Calculated properties

Calculations on tetragonal NbRu4Al3 in I41/amd with PET-MAD-S 1.6 (machine-learned potential) yield a GH of 114.8 GPa, a Young's modulus (Voigt–Reuss–Hill average) of 290.0 GPa, a largest normal-mode wavenumber at the simulation cell's Brillouin-zone center of 360.3 cm^-1, an energy relative to the ordered P4/mmm structure of -1.625 meV atom⁻¹, a VRH Poisson's ratio of 0.263 and a polycrystalline longitudinal sound velocity of 6.438 km/s.

Calculations on orthorhombic NbPd6Cu in Cmmm (Cmmm ordering) with PET-OMat-S (machine-learned potential) yield a GH of 62.68 GPa, a Young's modulus (Voigt–Reuss–Hill average) of 167.1 GPa, a largest normal-mode wavenumber at the simulation cell's Brillouin-zone center of 218.7 cm^-1, an energy relative to the ordered P4/mmm structure of 28.92 meV atom⁻¹, a VRH Poisson's ratio of 0.333 and a polycrystalline longitudinal sound velocity of 4.797 km/s.